First-principles data

TiSiS (space group P4/nmm, tetragonal), face: (0 0 1) by a learned potential, on slabs that it relaxed and DFT didn't → weighted surface energy ⟨γ⟩ from the Wulff construction (slabs optimised with an ML potential, not with DFT) 1.07 J m⁻², percentage area of the dominant form in the equilibrium habit, from slabs optimised with a machine-learned interatomic potential and not DFT 47 %, Wulff shape flatness (MLIP-relaxed slabs, no DFT relaxation) 2.12, elongation of the equilibrium crystal shape from slabs relaxed with a machine-learned potential rather than DFT 1, sphericity Ψ of the Wulff construction from slabs optimized with a machine-learned interatomic potential and not with DFT 0.83, {001} contribution to the surface area of the equilibrium crystal shape (ECS), from slabs optimized with an ML potential rather than DFT 47 %
Sr2MnIrSi2 (space group P-4m2) by a learned potential, on slabs that it relaxed and DFT didn't → weighted surface energy ⟨γ⟩ from the Wulff construction (slabs optimised with an ML potential, not with DFT) 0.73 J m⁻², percentage area of the dominant form in the equilibrium habit, from slabs optimised with a machine-learned interatomic potential and not DFT 51 %, Wulff shape flatness (MLIP-relaxed slabs, no DFT relaxation) 2.8, elongation of the equilibrium crystal shape from slabs relaxed with a machine-learned potential rather than DFT 1, sphericity Ψ of the Wulff construction from slabs optimized with a machine-learned interatomic potential and not with DFT 0.80
Ruddlesden–Popper PbCs2I2Cl2 by a learned potential, on slabs that it relaxed and DFT didn't → weighted surface energy ⟨γ⟩ from the Wulff construction (slabs optimised with an ML potential, not with DFT) 0.15 J m⁻², percentage area of the dominant form in the equilibrium habit, from slabs optimised with a machine-learned interatomic potential and not DFT 44 %, Wulff shape flatness (MLIP-relaxed slabs, no DFT relaxation) 1.42, elongation of the equilibrium crystal shape from slabs relaxed with a machine-learned potential rather than DFT 1, sphericity Ψ of the Wulff construction from slabs optimized with a machine-learned interatomic potential and not with DFT 0.83
ZnCu2O4 (space group I41/amd, tetragonal) by a learned potential, on slabs that it relaxed and DFT didn't → weighted surface energy ⟨γ⟩ from the Wulff construction (slabs optimised with an ML potential, not with DFT) 1.26 J m⁻², percentage area of the dominant form in the equilibrium habit, from slabs optimised with a machine-learned interatomic potential and not DFT 58 %, Wulff shape flatness (MLIP-relaxed slabs, no DFT relaxation) 1.75, elongation of the equilibrium crystal shape from slabs relaxed with a machine-learned potential rather than DFT 1, sphericity Ψ of the Wulff construction from slabs optimized with a machine-learned interatomic potential and not with DFT 0.90
EuLi2S2 (space group P-3m1, trigonal) by a learned potential, on slabs that it relaxed and DFT didn't → weighted surface energy ⟨γ⟩ from the Wulff construction (slabs optimised with an ML potential, not with DFT) 0.47 J m⁻², percentage area of the dominant form in the equilibrium habit, from slabs optimised with a machine-learned interatomic potential and not DFT 79 %, Wulff shape flatness (MLIP-relaxed slabs, no DFT relaxation) 1.17, elongation of the equilibrium crystal shape from slabs relaxed with a machine-learned potential rather than DFT 1, sphericity Ψ of the Wulff construction from slabs optimized with a machine-learned interatomic potential and not with DFT 0.84
Li2Hf5(CN2)2N6 (space group P-3m1) by a learned potential, on slabs that it relaxed and DFT didn't → weighted surface energy ⟨γ⟩ from the Wulff construction (slabs optimised with an ML potential, not with DFT) 0.93 J m⁻², percentage area of the dominant form in the equilibrium habit, from slabs optimised with a machine-learned interatomic potential and not DFT 49 %, Wulff shape flatness (MLIP-relaxed slabs, no DFT relaxation) 2.14, elongation of the equilibrium crystal shape from slabs relaxed with a machine-learned potential rather than DFT 1, sphericity Ψ of the Wulff construction from slabs optimized with a machine-learned interatomic potential and not with DFT 0.78
Ni3SnTe2 (space group P63/mmc) by a learned potential, on slabs that it relaxed and DFT didn't → weighted surface energy ⟨γ⟩ from the Wulff construction (slabs optimised with an ML potential, not with DFT) 0.93 J m⁻², percentage area of the dominant form in the equilibrium habit, from slabs optimised with a machine-learned interatomic potential and not DFT 70 %, Wulff shape flatness (MLIP-relaxed slabs, no DFT relaxation) 1, elongation of the equilibrium crystal shape from slabs relaxed with a machine-learned potential rather than DFT 1.07, sphericity Ψ of the Wulff construction from slabs optimized with a machine-learned interatomic potential and not with DFT 0.95
LaNa (space group P-3m1, trigonal), face: (0 0 1) by a learned potential, on slabs that it relaxed and DFT didn't → weighted surface energy ⟨γ⟩ from the Wulff construction (slabs optimised with an ML potential, not with DFT) 0.39 J m⁻², percentage area of the dominant form in the equilibrium habit, from slabs optimised with a machine-learned interatomic potential and not DFT 54 %, Wulff shape flatness (MLIP-relaxed slabs, no DFT relaxation) 2.57, elongation of the equilibrium crystal shape from slabs relaxed with a machine-learned potential rather than DFT 1, sphericity Ψ of the Wulff construction from slabs optimized with a machine-learned interatomic potential and not with DFT 0.80, {001} contribution to the surface area of the equilibrium crystal shape (ECS), from slabs optimized with an ML potential rather than DFT 54 %
LuSF (space group R-3m, rhombohedral) by a learned potential, on slabs that it relaxed and DFT didn't → weighted surface energy ⟨γ⟩ from the Wulff construction (slabs optimised with an ML potential, not with DFT) 0.82 J m⁻², percentage area of the dominant form in the equilibrium habit, from slabs optimised with a machine-learned interatomic potential and not DFT 70 %, Wulff shape flatness (MLIP-relaxed slabs, no DFT relaxation) 1, elongation of the equilibrium crystal shape from slabs relaxed with a machine-learned potential rather than DFT 1.32, sphericity Ψ of the Wulff construction from slabs optimized with a machine-learned interatomic potential and not with DFT 0.88
Cu2Sb-type AlMnGe (space group P4/nmm, tetragonal) by a learned potential, on slabs that it relaxed and DFT didn't → weighted surface energy ⟨γ⟩ from the Wulff construction (slabs optimised with an ML potential, not with DFT) 1.50 J m⁻², percentage area of the dominant form in the equilibrium habit, from slabs optimised with a machine-learned interatomic potential and not DFT 58 %, Wulff shape flatness (MLIP-relaxed slabs, no DFT relaxation) 1, elongation of the equilibrium crystal shape from slabs relaxed with a machine-learned potential rather than DFT 1.11, sphericity Ψ of the Wulff construction from slabs optimized with a machine-learned interatomic potential and not with DFT 0.94
Al2BaO4 (space group P6322, hexagonal) by a learned potential, on slabs that it relaxed and DFT didn't → weighted surface energy ⟨γ⟩ from the Wulff construction (slabs optimised with an ML potential, not with DFT) 1.51 J m⁻², percentage area of the dominant form in the equilibrium habit, from slabs optimised with a machine-learned interatomic potential and not DFT 36 %, Wulff shape flatness (MLIP-relaxed slabs, no DFT relaxation) 1.03, elongation of the equilibrium crystal shape from slabs relaxed with a machine-learned potential rather than DFT 1, sphericity Ψ of the Wulff construction from slabs optimized with a machine-learned interatomic potential and not with DFT 0.94
NiNdSb2 (space group P4/nmm, tetragonal), face: (0 0 1) by a learned potential, on slabs that it relaxed and DFT didn't → weighted surface energy ⟨γ⟩ from the Wulff construction (slabs optimised with an ML potential, not with DFT) 1.11 J m⁻², percentage area of the dominant form in the equilibrium habit, from slabs optimised with a machine-learned interatomic potential and not DFT 33 %, Wulff shape flatness (MLIP-relaxed slabs, no DFT relaxation) 1.09, elongation of the equilibrium crystal shape from slabs relaxed with a machine-learned potential rather than DFT 1, sphericity Ψ of the Wulff construction from slabs optimized with a machine-learned interatomic potential and not with DFT 0.96, {001} contribution to the surface area of the equilibrium crystal shape (ECS), from slabs optimized with an ML potential rather than DFT 4 %
TlZr2N (space group R-3m, rhombohedral) by a learned potential, on slabs that it relaxed and DFT didn't → weighted surface energy ⟨γ⟩ from the Wulff construction (slabs optimised with an ML potential, not with DFT) 1.58 J m⁻², percentage area of the dominant form in the equilibrium habit, from slabs optimised with a machine-learned interatomic potential and not DFT 82 %, Wulff shape flatness (MLIP-relaxed slabs, no DFT relaxation) 1, elongation of the equilibrium crystal shape from slabs relaxed with a machine-learned potential rather than DFT 1.13, sphericity Ψ of the Wulff construction from slabs optimized with a machine-learned interatomic potential and not with DFT 0.87
ZnNdON (space group P63mc, hexagonal) by a learned potential, on slabs that it relaxed and DFT didn't → weighted surface energy ⟨γ⟩ from the Wulff construction (slabs optimised with an ML potential, not with DFT) 1.02 J m⁻², percentage area of the dominant form in the equilibrium habit, from slabs optimised with a machine-learned interatomic potential and not DFT 60 %, Wulff shape flatness (MLIP-relaxed slabs, no DFT relaxation) 1, elongation of the equilibrium crystal shape from slabs relaxed with a machine-learned potential rather than DFT 2.21, sphericity Ψ of the Wulff construction from slabs optimized with a machine-learned interatomic potential and not with DFT 0.87
Ca2H3Br (space group P-3m1, trigonal), face: (0 0 1) by a learned potential, on slabs that it relaxed and DFT didn't → weighted surface energy ⟨γ⟩ from the Wulff construction (slabs optimised with an ML potential, not with DFT) 0.52 J m⁻², percentage area of the dominant form in the equilibrium habit, from slabs optimised with a machine-learned interatomic potential and not DFT 52 %, Wulff shape flatness (MLIP-relaxed slabs, no DFT relaxation) 1, elongation of the equilibrium crystal shape from slabs relaxed with a machine-learned potential rather than DFT 1.08, sphericity Ψ of the Wulff construction from slabs optimized with a machine-learned interatomic potential and not with DFT 0.92, {001} contribution to the surface area of the equilibrium crystal shape (ECS), from slabs optimized with an ML potential rather than DFT 11 %
GaLaSi (space group I41md, tetragonal) by a learned potential, on slabs that it relaxed and DFT didn't → weighted surface energy ⟨γ⟩ from the Wulff construction (slabs optimised with an ML potential, not with DFT) 1.16 J m⁻², percentage area of the dominant form in the equilibrium habit, from slabs optimised with a machine-learned interatomic potential and not DFT 54 %, Wulff shape flatness (MLIP-relaxed slabs, no DFT relaxation) 1, elongation of the equilibrium crystal shape from slabs relaxed with a machine-learned potential rather than DFT 1.02, sphericity Ψ of the Wulff construction from slabs optimized with a machine-learned interatomic potential and not with DFT 0.94